We ran DFT-r2SCAN on a (010)-oriented surface of intermetallic Ca8In3 in P-1, triclinic (outermost layer half a layer of Ca2In, subsurface Ca) and found that its work function is 3.02 eV.